{"compound": "MgO", "space_group": "Fm-3m", "system": "vacancy of O next to a vacancy of O, charge +1, spin 1/2, about D2h symmetry, nucleus: Mg with 5 O at 2.05 to 2.10 Å, 3.09 Å from the atom with the most spin, mean of 4 alike", "method": "HSE06", "remark": "the isotropic part lacks core polarization", "smallest-magnitude principal value of the ²⁵Mg hyperfine tensor [MHz]": -6.84, "²⁵Mg HFC principal component A_ii (middle in magnitude) [MHz]": -6.85, "magnesium-25 hyperfine interaction along the principal axis of strongest coupling [MHz]": -9.70}